formula  symmetry  case  method  remark  result
AlGa2InO6  #164  -  WC  -  electron effective mass m* 0.23 m₀
Ni4TiPbO8  F-43m  on the lattice of Ni4TiGeO8  PBEsol  -  net spin moment 0.5 Bohr magnetons per atom
NbS6WZr  -  2D form  PBE  -  ΔE_f -1.0 eV/atom
MgO  F-43m  -  LDA  doubtful: it includes the strain energy of another functional's geometry  energy relative to wurtzite 36.23 meV atom⁻¹
Cd2Hg3S3Se2  #160  -  PET-OMAD-S (machine-learned potential)  -  lowest zone-centre optic mode frequency (negative when imaginary) 16.47 cm⁻¹
C2Co6MgTi  #123  uniaxially strained by -2% along [100]  PBEsol  doubtful: the average over energy may be far from the value at the Fermi level itself, and can even change the other way  density of states within about 0.2 eV of the Fermi energy 0.444 states/eV per atom
PdNiIn3  P3m1  -0.75% uniaxial strain along [0001]  PBEsol  -  computed band-gap energy 0.0 eV
AlInN3Sc  #8  Cm-ordered, unlike-pair fraction 29%  LDA  -  computed band-gap energy 1.9 eV